WC predicts that Ni2AuGa (P4/mmm) has an atomic volume of 13.0 Å³/atom.

vdW-DF-cx gives AcBr2I (No. 63) a calculated E_gap of 2.84 eV.

r2SCAN predicts that ScIrCo4 (F-43m) has a calculated E_gap of 0.00 eV.

r2SCAN+D4 predicts that Cd4HgSe5 (No. 160) (at 4 gigapascals) has a calculated smallest valence-to-conduction band gap at the same k-point of 0.594 eV.

PBEsol predicts that SrCaSF2 (No. 107) (superlattice, 1/1 stacking) has an average ε_∞ of 3.866, a n_avg (long-wavelength limit, mean over directions) of 1.966 and a birefringence n_∥ − n_⊥ relative to the optic axis of -0.165.

r2SCAN predicts that Nb7Au (P4/mmm) (at 16 GPa) has a volume change of -7.287 %.

PBEsol predicts that Cd3ZnSe4 (Cm) has an incompressibility of 54 GPa.

r2SCAN gives ScGaO3 (No. 54) a calculated E_gap of 4.34 eV.